Simulation summary

compound, system, functional, remark, result
"BPSG (Si₂₈B₆P₄O₇₅ model, Si:B:P = 14:3:2)", "reaction P-O + HBr → P-Br + H-O of one molecule with one P-O bond, product of attack on P bonded to 4 O at one representative 1.56 Å bond, leaving O bonded to 1 P and 1 Si, 143° bond angle at that O", r2SCAN+rVV10, the glass is a bond-switching model; other bonds change too, P···O separation of the attacked centre and the leaving atom 2.92 Å; P···Br separation of the attacked centre and the guest molecule's Br 2.18 Å; d(Br_molecule–H_transferred) 2.24 Å; distance of the transferred hydrogen atom from the leaving oxygen atom 0.97 Å
Si₃₂P₄O₇₄ model of phosphosilicate glass with one phosphorus atom per eight silicon atoms, "reaction P-O + CH3OH → P-OCH3 + H-O of one molecule with one P-O bond, one 1.58 Å bond selected for a low-lying TS, attacked P [4 O], leaving O [1 P, 1 Si], angle 137° to the bond, at the saddle point", r2SCAN+rVV10, the glass is a bond-switching model; other bonds change too; the highest of 2 saddles; the H passes by way of another atom; a higher saddle may lie on the way, P···O separation of the attacked centre and the leaving atom 2.24 Å; P···O separation of the attacked centre and the guest molecule's O 1.58 Å; d(O_molecule–H_transferred) 3.22 Å; distance of the transferred hydrogen atom from the leaving oxygen atom 1.71 Å